single Pd adatom on α-cristobalite SiO2(101) with 2.4 OSiMe3 and 2.4 OH per nm², before reaction with the surface by HSE06+D3(BJ)//r²SCAN+rVV10 (remark: the same calculation in r2SCAN+rVV10 missed its lab check; may include a change of the surface itself; an atom lies within the surface; rests on an intact structure that is metastable against reacting with the surface) → adatom binding energy E_b, free-atom reference (positive = bound) 1.43 eV
O vacancy close to the interface of a HfO2/SiO2 gate stack on Si0.75Ge0.25(001) biaxially strained to match Si, 0.9 Å from the upper (001) face of Si0.75Ge0.25, interface 1, into amorphous SiO2, 2 Si bonded by HSE06 (remark: one site in one model) → total spin moment in charge state 0 0.00 μB, smallest Si-Si interatomic distance across the vacant site (charge state 0) 2.48 Å